Computed values

At the r²SCAN+U level, NiP3O9 [Pbcm, no. 57] shows a distance between the nearest phosphorus and oxygen atoms of 1.48 Å and a distance between the nearest nickel and oxygen atoms of 1.87 Å.

At the r2SCAN level, Pd4PtAg5 [P-1] shows an elastic constant C24 of -12.9 GPa, an elastic constant C25 of 10.4 GPa, an elastic constant C26 of 16.0 GPa, an elastic constant C34 of 3.5 GPa, an elastic constant C35 of -22.9 GPa and an elastic constant C36 of 4.7 GPa.

At the HSE06 level, EuBr2·H2O [Pnma, no. 62] shows a computed E_gap of 3.5 eV.

At the r2SCAN level, Zr4AlC3 [P63/mmc, no. 194] shows a zirconium 4d density of states at the Fermi energy per eV per zirconium atom of 0.28, an aluminum 3p density of states at the Fermi energy per eV per aluminum atom of 0.17 and a carbon 2p density of states at the Fermi energy per eV per carbon atom of 0.034.

At the r2SCAN level, Nb6Mo5Zn [Immm] shows a 4d orbital population per Nb atom (occupied states) of 4.2, an occupied Nb 4d band center relative to the Fermi level of -2.17 eV, a 4d orbital population per Mo atom (occupied states) of 5.3, an occupied Mo 4d band center relative to the Fermi level of -2.07 eV, a 3d orbital population per Zn atom (occupied states) of 9.9 and an occupied Zn 3d band center relative to the Fermi level of -7.17 eV.

At the r²SCAN+U level, trirutile Cr2MoO6 shows a 3d orbital population per Cr atom (occupied states) of 4.0, a band center ε_3d − E_VBM of occupied Cr states of -2.45 eV, a 4d orbital population per Mo atom (occupied states) of 3.3, a band center ε_4d − E_VBM of occupied Mo states of -5.33 eV, a 2p orbital population per O atom (occupied states) of 4.9 and a band center ε_2p − E_VBM of occupied O states of -3.73 eV.

At the r2SCAN level, Pd6As2Se [C2/m, no. 12] shows an electronic DOS at the Fermi energy of 0.44 per eV per atom.

At the r2SCAN level, ZnIn2Sn [P4/mmm, no. 123] shows a mean Bader atomic volume of zinc of 19.7 Å3, a mean Bader atomic volume of indium of 24.1 Å3 and a mean Bader atomic volume of tin of 27.4 Å3.

According to r²SCAN+rVV10, ZrS2 [R-3m, no. 166] has an atomic volume of 23 Å³ per atom.

According to r2SCAN, Zr4CoPdP2 [Pm, no. 6] has a formation energy of -1.0 eV atom⁻¹.

At the r²SCAN+U level, CoCrF6 [P-1, no. 2] shows a distance between the nearest chromium and fluorine atoms of 1.90 Å and a distance between the nearest cobalt and fluorine atoms of 1.91 Å.

According to r2SCAN, ZnSnF6 [P-31c] has a mean Bader atomic volume of zinc of 8.5 Å3, a mean Bader atomic volume of tin of 9.2 Å3 and a mean Bader atomic volume of fluorine of 14.2 Å3.

At the r2SCAN level, Zr6AgAl [I4/mmm, no. 139] shows an electronic DOS at the Fermi energy of 1.14 per eV per atom.

At the r²SCAN+rVV10 level, CsGdMnSe3 [Cmcm] shows a computed direct gap E_g^dir of 2.07 eV.

According to r2SCAN, Mg14GaSn [P4/mmm, no. 123] has an unscreened Drude plasma energy of 6.72 eV, a minimum unscreened ħω_p over polarizations of 6.63 eV, a lowest volume plasmon energy E_p of 11.59 eV, a plasmonic quality factor −ε_1/ε_2 at 633 nm of 1.9, a total solar absorptance of an opaque surface of 14 % and a T_lum (film thickness 10 nm) of 20 %.

According to HSE06, C30H28N4 [P-1, no. 2] has a computed E_gap of 4.0 eV.